crystal	space group	case	method	remark	ΔE_sub [eV]
monoclinic Ga7AlAs8	Pm, No. 6	Te at the As position (site 1 of 6), on 1 of 16 sublattice sites	r2SCAN	doubtful	1.24
CdZn2O3	P3m1	Al substituting for Cd, 1 in 4	PBE	-	-4.66
rhombohedral TiTa2NbC4	R3m, No. 160	Zr at the Ti position, on 1 of 4 sublattice sites	PBE	-	0.18
tetragonal Ga4Sb3Bi	P-4m2, No. 115	Si at the Ga position (next to 2 Bi and 2 Sb), on 1 of 16 sublattice sites	PBE+D3(BJ)	doubtful: it includes the strain energy of another functional's geometry	0.80
rhombohedral scandium monosulfide (ScS)	R-3m, No. 166	Se at the S position, +3% (111) epitaxial strain, dopant fraction 1/16	PBE	-	0.51
cubic SrF2	Fm-3m	O substituting for F, 1 in 16	SevenNet-l3i5 (machine-learned potential)	-	4.62
trigonal CdHgZnS3	P3m1, No. 156	In at the Zn position, +2% biaxial strain in the (0001) plane (indexed on the ordered cell), 1 in 4	PET-OMat-S (machine-learned potential)	-	0.45
Co2PtPdSi4	Pm	Au substituting for Co (next to 2 Co, 2 Pt and 6 Si), 1 in 8	PBE	doubtful: it includes the strain energy of another functional's geometry	1.73
orthorhombic TiMo2ReS8	Pmm2, No. 25	N at the S position (next to 2 Mo and 1 Ti), on 1 of 16 sublattice sites	PBE+D3(BJ)	-	1.81
Se	P3121	P substituting for Se, under -0.8% of biaxial strain in the (0001) plane, 1 in 27	r2SCAN	doubtful: it includes the strain energy of another functional's geometry	0.61
orthorhombic MgInAl2Si2	Pmn21, No. 31	Sb at the Si position (next to 4 Al, 2 In and 3 Mg), on 1 of 8 sublattice sites	LDA	-	0.12
trigonal CdZnSSe	P3m1, No. 156	Cl at the S position, on 1 of 9 sublattice sites	PBEsol	-	0.80
tetragonal NaBi	P4/mmm, No. 123	Zr at the Na position, on 1 of 16 sublattice sites	RPBE	doubtful: it includes the strain energy of another functional's geometry	0.12
tetragonal La2Sb	I4/mmm, No. 139	Pb at the Sb position, on 1 of 10 sublattice sites	LDA	-	1.29
Te	C2	As substituting for Te (site 2 of 2), under +1.5% of biaxial strain in the (11-20) plane, 1 in 24	r²SCAN+rVV10	doubtful: it includes the strain energy of another functional's geometry	0.59
monoclinic Mo4Se4TeS3	Cm, No. 8	Sb at the Se position (site 1 of 4), on 1 of 8 sublattice sites	LDA	doubtful: it includes the strain energy of another functional's geometry	2.04
rock-salt SrTe	Fm-3m	Hg substituting for Sr, 1 in 16	LDA	doubtful: it includes the strain energy of another functional's geometry	4.39
α-silicon nitride	-	O at the N position (site 3 of 4), on 1 of 16 sublattice sites	PBEsol	doubtful: it includes the strain energy of another functional's geometry	0.88
trigonal WMoS2Se2	P3m1, No. 156	Re at the Mo position, on 1 of 4 sublattice sites	SCAN	doubtful: it includes the strain energy of another functional's geometry	2.12
Al3P2As	Imm2	Cd substituting for Al (next to 2 As and 2 P), 1 in 15	PET-OMat-S (machine-learned potential)	-	1.54
orthorhombic HfZrTi2Se8	Pmm2, No. 25	In at the Ti position (site 1 of 2), on 1 of 4 sublattice sites	revPBE	doubtful: it includes the strain energy of another functional's geometry	2.32
tetragonal cadmium telluride (CdTe)	I-4m2, No. 119	Au at the Cd position, +0.75% (001) epitaxial strain, dopant fraction 1/16	MACE-MPA-0+D3(BJ) (machine-learned potential)	doubtful	0.89
scheelite-type hafnium germanate	-	N at the O position, on 1 of 16 sublattice sites	r2SCAN	doubtful: it includes the strain energy of another functional's geometry	4.85
ZrTa2C3	P-3m1	N substituting for C (site 2 of 4), 1 in 18	SCAN	doubtful: it includes the strain energy of another functional's geometry	-1.53
trigonal Cd3Hg3S2Se4	P3m1, No. 156	Cl at the Se position (site 2 of 4), on 1 of 12 sublattice sites	PBEsol	doubtful: it includes the strain energy of another functional's geometry	-0.18
HfNbC2	P3m1	Si substituting for C, 1 in 18	PBEsol	-	1.75
orthorhombic Hf2CSi	Pmn21, No. 31	Sb at the Si position, on 1 of 8 sublattice sites	PET-OMat-S (machine-learned potential)	-	0.06
cubic Sr2TiFeO6	Fm-3m, No. 225	Ca at the Sr position, on 1 of 8 sublattice sites	r2SCAN	-	0.33
Ti2AlN MAX phase	-	S at the N position, on 1 of 8 sublattice sites	PET-OMAD-S (machine-learned potential)	-	2.58
trigonal barium disilicide	P-3m1, No. 164	K at the Ba position, on 1 of 9 sublattice sites	LDA	doubtful: it includes the strain energy of another functional's geometry	1.44
tetragonal yttrium oxychloride	P4/nmm, No. 129	Zr at the Y position, on 1 of 8 sublattice sites	PET-OMat-S (machine-learned potential)	-	2.21
cubic Hf3InN4	Pm-3m, No. 221	Sn at the In position, on 1 of 4 sublattice sites	SevenNet-0 (machine-learned potential)	-	0.80